First-principles data

[LAK on r2SCAN geometries] underdense amorphous InGaZnO4 of density 4.75 g/cm³, O atom (bonded to 3 In and 1 Zn; 3.35 Å from the defect) at an O vacancy (charge +2; the missing O was bonded to 2 In and 1 Zn; nearest metals In at 2.2 Å, Zn at 2.3 Å, In at 2.4 Å, Ga at 3.2 Å and In at 3.5 Å) (remark: such values missed their lab check; a learned potential made the glass; includes a lasting rearrangement of the glass): quadrupole coupling C_Q of ¹⁷O = -2.12 MHz